{"formula": "bare Cu(111) substrate", "case": "ordered monolayer of the phosphonic acid C6H7O3P (R-PO(OH)2 → RPO3H* + ½ H2, R = phenyl)", "xc": "r2SCAN+rVV10 on rev-vdW-DF2 geometries", "remark": "this kind of calculation missed its lab check", "grafting density giving the lowest per-molecule energy (of 3.64, 4.55 and 5.21) [molecules/nm²]": 4.55}
{"formula": "compacted amorphous SiO2", "case": "one HF molecule, lowest-energy site in one cell, centered 2.6 Å from the nearest atom of the pristine glass, shortest contact H–O 1.85 Å", "xc": "r2SCAN+rVV10", "remark": "not checked against measurements; the glass is a bond-switching model", "solution energy (relative to the free gas, negative if bound) [eV]": -0.48, "ZPE correction to the solution energy [eV]": 0.07}
{"formula": "gaseous W(vinyl)F5", "case": "name: pentafluoro(vinyl)tungsten", "xc": "binary-encounter-Bethe (BEB) theory on Hartree-Fock orbitals with an ωB97M-V threshold", "remark": "not checked against measurements; Hartree-Fock's electronic state may differ from DFT's", "Maxwellian EII rate coefficient at kT_e = 2 eV [m³/s]": 8.2e-17, "Maxwellian EII rate coefficient at kT_e = 3 eV [m³/s]": 8.4e-16, "Maxwellian EII rate coefficient at kT_e = 5 eV [m³/s]": 7.3e-15, "Maxwellian EII rate coefficient at kT_e = 10 eV [m³/s]": 5.2e-14}
{"formula": "clean tungsten (110) surface", "case": "tetrakis(dimethylamido)hafnium adsorbed on a full inhibitor layer of aniline (bound by aniline → C6H6N* + ½ H2; 2.0 per nm²), 1.48 nm² periodic slab, gas held at 10 Pa", "xc": "transition-state theory on r2SCAN+rVV10", "remark": "not checked against measurements; its electronic state is in doubt; with estimated vibrations", "log10 of the equilibrium site occupancy (fraction of sites) by the intact molecule at 250 °C, neglecting reactions": -6.3}
{"formula": "C", "sg": "Fd-3m", "case": "interstitial H next to interstitial H, charge 0, C3v symmetry, atom: the defect's H with the longer distance to its nearest C, with 2 C as neighbours", "xc": "r2SCAN", "maximum eigenvalue of the atom's 3×3 on-site Hessian block (all other atoms frozen) [eV/Å²]": 50.6, "on-site IFC (intermediate axis, other atoms fixed) [eV/Å²]": 3.97, "on-site IFC (softest axis, other atoms fixed) [eV/Å²]": 3.92, "harmonic zero-point energy difference (H minus D) [meV]": 102}
{"formula": "GaInZnO4", "sg": "R3m", "case": "Ge_Ga, ordered approximant, 1e20 defects/cc, each with charge +1, excl. free-carrier scattering, directional avg.", "xc": "r2SCAN + T-matrix and Boltzmann transport", "remark": "this method missed its lab check on dopants that give free carriers; the defect's scattering is probably a little low; the real, disordered material conducts heat much less well", "κL (300 K, defect IFC perturbation only) [W m-1 K-1]": 24.3}
{"formula": "gaseous CF3CF=CHF", "case": "name: (Z)-1,2,3,3,3-pentafluoropropene", "xc": "PBE0-D3(BJ)//ωB97X-D3(BJ)", "remark": "this method's mean absolute error is over its lab check's limit; the ion is twisted about the double bond; the ion is at best metastable", "adiabatic electron affinity Eea [eV]": -0.01}
{"formula": "AlN", "case": "Al_i, charge +2, spin 1/2, about C3v symmetry, nucleus: N with 4 Al at 1.88 to 1.90 Å, 4.72 Å from the atom with the most spin, mean of 3 alike", "xc": "HSE06", "remark": "this charge is never the stable one; rough, as it's sensitive to the k-mesh", "principal component of A(¹⁴N) with the smallest absolute value [MHz]": 2.91, "¹⁴N principal hyperfine coupling constant (middle by magnitude) [MHz]": 2.92, "principal ¹⁴N hyperfine coupling constant of largest magnitude [MHz]": 3.34, "core spin-polarisation contribution to the ¹⁴N Fermi contact term [MHz]": -0.04}
{"formula": "gaseous RuI4", "case": "name: ruthenium tetraiodide", "xc": "ωB97X-D3(BJ)", "Ru–I distance (center to ligand) [Å]": 2.456, "smallest angle between two Ru–I bonds at the same Ru atom [deg]": 109, "max. bond angle I-Ru-I [deg]": 110}
{"formula": "C2H4 on the rutile SnO2(110) facet, hydroxylated with 4.7 terminal and 4.7 bridging OH per nm²", "case": "molecular adsorption, coverage 0.78 nm⁻²", "xc": "r2SCAN+rVV10", "remark": "not checked against measurements; depends on the slab's thickness", "adsorption energy (negative if bound) [eV]": -0.29}
{"formula": "binding of the C6H4NO2⁻ anion to [Cu(H2O)6]²⁺ yielding [Cu(C6H4NO2)(H2O)4]⁺ + 2 H2O in water", "case": "ligand, in any protonation state: picolinate", "xc": "r2SCAN-D4/SMD//B3LYP-D4 with no outer waters", "remark": "the same calculation in ωB97M-V/SMD missed its lab check; the method's mean absolute error on like measurements is 8.8 log units", "log₁₀ K_bind (25 °C)": 18.9}
{"formula": "bulk ZnO crystal", "sg": "P63mc", "case": "etch reaction ZnO(s) + 2 HCl(g) + PMe3(g) → ZnCl2(PMe3)(g) + H2O(g)", "xc": "rev-vdW-DF2//r2SCAN+rVV10", "remark": "only r2SCAN+rVV10 has a lab check's verdict", "energy of the overall reaction per atom removed [eV]": -1.10}
{"formula": "Ir(CF3C(O)CC(CF3)O)(CO)2 adsorbed on Ir(111)", "xc": "rev-vdW-DF2", "net QTAIM charge on the adsorbate [e]": -0.73, "work function change upon adsorption at one adsorbate per 1.61 nm² [eV]": 0.22, "largest harmonic frequency of the adsorbed species [cm⁻¹]": 2019}
{"formula": "Al in place of Si at the MoSi2(110) (tetragonal) / TiN(111) (Ti-terminated) coincidence interface", "case": "area per solute 0.71 nm², supercell with 4:9 surface cells, rotation angle 0.1°, in-plane strains in TiN of 0.9% and 0.6%", "xc": "r2SCAN", "remark": "this method missed its lab check; an idealized interface, with no sites tried inside the TiN; the conductor would break within itself first", "free-surface minus interface segregation energy per solute atom (Rice-Wang, negative = embrittling), with the solute on the TiN fracture surface [eV]": 1.16, "change in Griffith work of interfacial separation due to the solute, per unit area, solute on the TiN free surface after cleavage [J m-2]": 0.26}
{"formula": "clean ruthenium (0001) surface", "case": "reaction Ru(EtCp)2 → C14H17Ru* + H* (by C-H scission; Ru(EtCp)2 = bis(ethylcyclopentadienyl)ruthenium) at a full inhibitor layer of trimethylamine (bound by NMe3 → C3H8N* + ½ H2; 3.2 per nm²), simulation cell cross-section 1.57 nm²", "xc": "rev-vdW-DF2//r2SCAN+rVV10", "remark": "not checked against measurements", "ΔEr for forming the adsorbed products from the non-interacting reactants [eV]": -0.05}
{"formula": "Al2O3 on (001)-oriented Si", "case": "O atom (bonded to 2 Si at 1.65 to 1.66 Å with an angle of 148°; 0.2 Å into the Si from the interface) in a stack", "xc": "HSE06 ΔSCF", "remark": "atoms' shifts narrowly missed their lab check; one small model of the interface; includes this model's interface dipole", "ΔEB(O 1s) referenced to the average line position inside the a-Al2O3 layer [eV]": -0.29}